Simulation summary

According to DFT (PBEsol), Sr$_3$ZrHf$_2$O$_9$ in P4/mmm, tetragonal (biaxially strained by +3% in the (001) plane, cell otherwise fixed) (remark: doubtful) has an E(ε) − E(0) of 30.62 meV per atom.
At the DFT (PBEsol) level, Ga$_2$AlSbAs$_2$ in Imm2, orthorhombic (remark: without LO-TO splitting) shows a highest optical phonon frequency at Γ of 355 cm⁻¹.